We ran AMSET without the carriers' screening of phonons (r2SCAN's bands fitted to HSE06's, with spin-orbit coupling) on Hg₃BeTe₄ (P4̄3m, #215) and found that its share of polar phonons in the pure crystal's scattering of holes at 600 K is 96 %, its ratio of the best axis's peak power factor with holes at 600 K by AMSET to the worst axis's at that doping is 1.0, its peak power factor with holes at 600 K by AMSET along the best axis is 13.2 μW/(cm K²), its conductivity with 10¹⁹ holes per cm³ at 600 K by AMSET is 32 S/cm and its mobility with 10¹⁹ holes per cm³ at 600 K by AMSET is 20 cm²/(V s).

We ran r²SCAN on the (211) surface of Mo3Os2C (P4132) and found that its surface energy is 2.99 J/m2.

When the (001) surface of Sr4Mn3O10 (Cmce) is calculated with r2SCAN+U, the surface energy is 1.00 J/m2.

When cobalt antimony sulfide (P2₁3, #198) is calculated with r2SCAN+rVV10, the lattice thermal conductivity along a at 300 K by the Boltzmann equation in r2SCAN is 16.38 W/(m K), the lattice thermal conductivity along b at 300 K by the Boltzmann equation in r2SCAN is 16.38 W/(m K), the lattice thermal conductivity along c at 300 K by the Boltzmann equation in r2SCAN is 16.38 W/(m K), the free path beyond which half of the heat is carried at 300 K by the Boltzmann equation in r2SCAN is 94.8 nm, the mean lattice thermal conductivity with one isotope of each element at 300 K by the Boltzmann equation in r2SCAN is 16.58 W/(m K) and the share of the heat-carrying phonons' scattering that is by four-phonon collisions at 300 K by the Boltzmann equation in r2SCAN is 2.5 %. In experiments on CoSbS (phase not stated), the thermal conductivity is 9.6 W/(m K) (298 K).

We ran r2SCAN+rVV10 on BiSbS3 (Pnma) and found that its lattice thermal conductivity in its best direction at 300 K by the Boltzmann equation in r2SCAN is 3.10 W/(m K).

We ran Boltzmann equation in r2SCAN on Zn₂SnGeAs₄ (I4̄, #82) and found that its share of the lattice thermal conductivity that is tunnelling between modes at 300 K by the Boltzmann equation in r2SCAN is 0.76 %, its ratio of the best direction's lattice thermal conductivity to the worst's at 300 K by the Boltzmann equation in r2SCAN is 1.04, its lattice thermal conductivity in its worst direction at 300 K by the Boltzmann equation in r2SCAN is 15.49 W/(m K), its mean width of the phonons, as a share of their frequency, at 300 K by the Boltzmann equation in r2SCAN is 0.87 % and its mean lattice thermal conductivity in r2SCAN at 300 K is 15.7 W/(m K).

We ran r²SCAN on Ba₃Zn₄ (Immm, #71) and found that its volume is 33.0 Å³/atom.

We ran GGA-PBEsol on Sc8C2N3 (C2/m) and found that its shear modulus is 67 GPa and its Young's modulus is 171 GPa.

We ran r²SCAN on YScAl₂C₂O₂ (Cm, #8) (spin polarisation off) and found that its density is 4.09 g/cm³ and its cohesive energy is 6.42 eV/atom.

We ran HSE on Cu6SnWSe8 (F-43m) and found that its complexity factor of the holes in HSE06 is 1.8, its hole mass in HSE06, in the lightest direction is 0.92 mₑ, its hole mass in HSE06, in the heaviest direction is 0.92 mₑ, its least vertical distance from the holes' band to the next, near its edge, in HSE06 is 0.00 eV, its assured complexity factor of the holes in HSE06 is 1.8 and its assured density-of-states mass of the holes in HSE06 is 1.36 mₑ.

We ran r²SCAN on LiSm₂FeO₆ (P2₁/c, #14) and found that its energy of formation is -2.77 eV/atom.

When CoFeO(PO₄) (Pnma, #62) is calculated with r2SCAN+U, the energy of formation is -2.02 eV/atom.